## Y₃AgZn₂(101) slab (P4/mmm, No. 123), 10.1 Å film
HISS results
vacuum work function: 3.4 eV

## Ag₃Cu₂(110) slab (I4/mmm, No. 139), 7.9 Å film
DFT-HSE06 results
vacuum work function: 4.1 eV

## CaMg₂Cu₂(110) slab (Cmc2₁, No. 36), 8.1 Å film
DFT (LDA) results
vacuum work function: 3.6 eV

## C54 RuAl₂(001) slab, 6.6 Å film
DFT (LDA) results
vacuum work function: 4.5 eV

## Ta3Au (P4/mmm), (110) surface, 9.5 Å film
LDA+SOC results
vacuum work function: 4.9 eV

## Mg₆Ir₂Ag(101̄0) slab (P3̄m1, No. 164), 7.9 Å film
TASK results
vacuum work function: 3.5 eV

## HfAgZn, (101̄0) surface slab, about 13 Å thick (on the ordered crystal's own axes), with Au for the outermost Ag
optB88-vdW results
vacuum work function: 4.5 eV

## Ti₅FeN₆(010) slab (C2/m, No. 12), 13.4 Å film
DFT-r2SCAN results
remark: not the ground state
vacuum work function: 3.3 eV

## Ta₇Nb(100) slab (I4/mmm, No. 139), 4.6 Å film
DFT-PBEsol results
vacuum work function: 4.7 eV

## YPdNiIn(110) slab (F4̄3m, No. 216), 4.6 Å film
DFT-HSE06 results
vacuum work function: 3.1 eV

## NbAuAl(112̄0) slab (P6̄m2, No. 187), 8.7 Å film
DFT-HSE06 results
remark: doubtful: the smearing may have much effect on the result
vacuum work function: 4.7 eV

## Ba4PtAg2 (C2/m), (110) surface, 13.5 Å film
DFT-HSE06 results
vacuum work function: 2.4 eV

## TiCo (Cmcm), (001) surface, 6.0 Å film
DFT-PBEsol results
vacuum work function: 4.4 eV

## Nb₄WMo₅(110) slab (P4/mmm, No. 123), 9.0 Å film
r2SCAN+SOC results
vacuum work function: 4.4 eV

## Nb₄GaSb₂(101) slab (I4/mcm, No. 140), 11.2 Å film
HISS results
vacuum work function: 4.0 eV

## Hf₂CSb(112̄0) slab (R3̄m, No. 166), 10.1 Å film
rev-vdW-DF2 results
vacuum work function: 4.3 eV

## AuBiAs(001) slab (P2₁3, No. 198), 13.1 Å film
PBEsol+D3(BJ) results
vacuum work function: 4.2 eV

## BaAg₂GaGe(100) slab (P4/nmm, No. 129), 4.5 Å film
HSEsol results
vacuum work function: 3.1 eV

## Y₂Pt₄InAl(101̄0) slab (P3̄m1, No. 164), 7.7 Å film
r2SCAN+SOC results
vacuum work function: 3.9 eV

## Ti5Te4 (I4/m), (101) surface, 13.8 Å film
DFT-PBEsol results
vacuum work function: 3.6 eV

## NiCu₄, (110) surface slab, about 8 Å thick ({210} on the underlying cubic axes), with Co for the outermost Cu
vdW-DF-cx results
vacuum work function: 4.1 eV

## CoPTe(100) slab (Pca2₁, No. 29), 11.6 Å film
DFT-PBEsol results
vacuum work function: 4.7 eV

## Ni₃Sn₄(0001) slab (R3̄m, No. 166), 8.7 Å film
DFT-r2SCAN results
vacuum work function: 4.0 eV

## Nb2VWC3 (R3m), (11-20) surface, 4.6 Å film
DFT-HSE06 results
vacuum work function: 3.7 eV

## HfZrAsP(112̄0) slab (P3̄m1, No. 164), 9.2 Å film
r2SCAN+SOC results
vacuum work function: 3.9 eV

## Fe₂PtAu, (110) surface slab, about 8 Å thick
DFT-PBEsol results
vacuum work function: 5.0 eV

## PtB, (100) film, about 8 Å thick, with Ni for the outermost Pt
DFT-r2SCAN results
vacuum work function: 5.0 eV

## MnPd₄Cu₄, (110) surface slab, about 11 Å thick (on the ordered crystal's own axes), with Zn for the outermost Cu
DFT-PBEsol results
vacuum work function: 4.8 eV

## La₅CoAu₂(100) slab (Pbam, No. 55), 9.0 Å film
vdW-DF-cx results
vacuum work function: 1.7 eV

## LaYAgCu (P4mm), (110) surface, 5.0 Å film
DFT-PBEsol results
vacuum work function: 2.9 eV

## Pd₄Cu₃Ga₂(101̄0) slab (P3̄m1, No. 164), 14.5 Å film
DFT-HSE06 results
vacuum work function: 4.5 eV

## BaIrNiAs₂(100) slab (I4̄m2, No. 119), 8.0 Å film
DFT-PBEsol results
vacuum work function: 3.5 eV